Calculated properties

Within DFT (r2SCAN), Rh₂CrGe (No. 123) is found to have a volume of 13.8 Å³/atom.

BaTiSe₃ (No. 194) was studied in r2SCAN+rVV10, where its volume equals 25.7 Å³/atom.